Zr5Sc3Si [Fmm2] | HSE06 | electronic DOS in a window of about ±0.4 eV centered on the Fermi energy 0.913 states/eV per atom | mixing enthalpy with respect to I4/mmm Sc₈Si and I4/mmm Zr₈Si 2.060 meV per atom
TaW2MoP4 [P3m1] | HSE06 | electronic DOS in a window of about ±0.4 eV centered on the Fermi energy 0.334 states/eV per atom
TiMoB₄ [P6/mmm], substitutional O on the B site, 1 out of 16 | HSE06 | electronic DOS in a window of about ±0.4 eV centered on the Fermi energy 0.240 states/eV per atom
D03 triiron silicide, substitutional Au on the Si site, 1 out of 8 | PBEsol | electronic DOS in a window of about ±0.4 eV centered on the Fermi energy 0.975 states/eV per atom | spin polarisation of the electronic states near the Fermi level 6.16 % | total spin magnetic moment of the cell 40.47 μ_B | largest atomic spin magnetic moment 2.537 μ_B